Calculated properties

According to transition-state theory on r2SCAN+rVV10 (no better than guessing on published processes), the initial uptake of SiCl4 with no inhibitor on bare Si(100), with buckled dimers (p(2×2)) versus amorphous Si2N2O with 1.7 NH2, 3.4 OH and 3.4 NH per nm² (P_prec = 10 Pa) (remark: this method missed its lab check on sticking probabilities; first steps on ideal surfaces, not a film's selectivity; one patch of a glass that a learned potential made; the slab has a lower form; this approach missed its lab check on selectivity; uptake on bare Si may be too low) has a rate of uptake on bare silicon normalised to that on Si2N2O (log10 of the ratio, 400 °C) of 1.9, a rate of uptake on bare silicon normalised to that on Si2N2O (log10 of the ratio, 500 °C) of 1.8 and a rate of uptake on bare silicon normalised to that on Si2N2O (log10 of the ratio, 600 °C) of 1.8.